r²SCAN run on CdPb4Se5 (space group I4/mmm) (remark: without LO-TO splitting) finished: top zone-centre optical mode = 176 cm-1
GW (G0W0 from r2SCAN) run on C8H4N2 (space group P2_1/c, No. 14) finished: calculated energy band gap = 5.90 eV
r2SCAN+rVV10 run on Hf2SSe3 (space group Fmm2, No. 42) (remark: doubtful: it includes the strain energy of another functional's geometry) finished: ΔH_f = -1.15 eV/atom
SevenNet-0 (machine-learned potential) run on SnTi2Ca2O8 (space group C2/m, No. 12) finished: ΔH_f = -2.83 eV/atom
GGA-PBEsol run on B6AlPSb6 (space group Imm2, No. 44) finished: volume = 18.2 Å³/atom
MACE-MPA-0 (machine-learned potential) run on ZnCdLa2As2O2 (space group P-4m2, No. 115) finished: compression modulus = 74 GPa
r2SCAN+D3(BJ) run on C50H48N6S2 (space group P-1, No. 2) (remark: doubtful: the cell isn't fully relaxed) finished: calculated minimum vertical band gap = 1.088 eV
GGA-PBEsol run on Nb3C4 (space group Immm, No. 71) finished: DOS within ~0.2 eV of E_F = 0.451 states/eV per atom
r²SCAN run on Ni2Rh5Re (space group I4/mmm, No. 139), at 16 gigapascals finished: DOS within ~0.2 eV of E_F = 0.991 states/eV per atom, spin polarisation of the electronic states near the Fermi level = -21.54 %, largest on-site spin moment = 0.600 μ_B
MACE-MPA-0 (machine-learned potential) run on Sn2NiInCu (space group P3m1, No. 156) finished: Hill shear modulus = 5.02 GPa, Young's modulus (Voigt–Reuss–Hill average) = 14.69 GPa, elastic stiffness constant C11 = 82.20 GPa, elastic stiffness constant C12 = 63.40 GPa, elastic stiffness constant C13 = 61.82 GPa, elastic stiffness constant C33 = 73.98 GPa
r²SCAN run on RhSrCl6 (space group R-3m, No. 166) finished: calculated energy band gap = 0.00 eV
WC run on Ni2ZrCaSb2 (space group R3m, No. 160) finished: calculated energy band gap = 0.17 eV